DFT results

cubic calcium titanium oxide [Pm-3m] (+1% (001) biaxial strain) was studied in GGA-PBE, where its volumetric mass density equals 3.811 g/cm3, its mean nearest-neighbor separation equals 2.105 Å, its smallest first-neighbour distance of oxygen equals 1.929 Å, its maximum first-shell bond length around oxygen equals 1.959 Å and its strain along the (001) plane normal equals -0.559 %. Experiment gives unstrained CaTiO3 (perovskite, Pnma) a density of 4 g/cm³ (approximate). Within r²SCAN, α-titanium [P63/mmc] is found to have a volumetric mass density of 4.582 g/cm3, a mean nearest-neighbor separation of 2.874 Å, a cell parameter a of 2.938 Å, a c lattice constant of 4.640 Å and a mean distance between the titanium site and the 12 closest atoms of 2.906 Å. Experimentally, it has a density of 4.54 g/cm³ (α (hcp), 293 K) and a = 2.95, c = 4.67 Å (hcp). Sn2HfZrO6 [R3m] was studied in GGA-PBEsol, where its volumetric mass density equals 7.033 g/cm3, its mean nearest-neighbor separation equals 2.059 Å, its cell parameter a equals 5.848 Å and its c lattice constant equals 14.42 Å. Within rev-vdW-DF2, GeBi3SbSe7 [P3m1] is found to have a volumetric mass density of 6.913 g/cm3, a mean nearest-neighbor separation of 2.866 Å, a cell parameter a of 4.113 Å, a c lattice constant of 22.54 Å and an average Se-site bond length (first coordination sphere) of 2.935 Å. Mg6N2PSb [P4/mmm] was studied in GGA-PBEsol, where its volumetric mass density equals 3.540 g/cm3, its mean nearest-neighbor separation equals 2.282 Å, its cell parameter a equals 4.246 Å, its c lattice constant equals 8.498 Å and its mean distance between the magnesium site and the 2 closest atoms equals 2.124 Å. MoMn [Cmmm] was studied in GGA-PBEsol, where its volumetric mass density equals 9.486 g/cm3, its mean nearest-neighbor separation equals 2.546 Å, its cell parameter a equals 3.068 Å, its b-axis lattice constant equals 4.237 Å, its c lattice constant equals 4.064 Å and its mean distance between the molybdenum site and the 14 closest atoms equals 2.752 Å. LiCl (lithium chloride) [Pm-3m] was studied in r2SCAN+D3(BJ), where its volumetric mass density equals 2.096 g/cm3, its mean nearest-neighbor separation equals 2.794 Å, its cell parameter a equals 3.226 Å and its shortest Li–X distance (X any atom) equals 2.794 Å. Measurements on LiCl (rock-salt, Fm-3m) find a density of 2.068 g/cm³ (298 K). Within GGA-PBE, CdSnSTe [R3m] is found to have a volumetric mass density of 4.999 g/cm3, a mean nearest-neighbor separation of 2.714 Å, a cell parameter a of 4.818 Å, a c lattice constant of 19.37 Å and a mean distance between the tin site and the 4 closest atoms of 2.835 Å.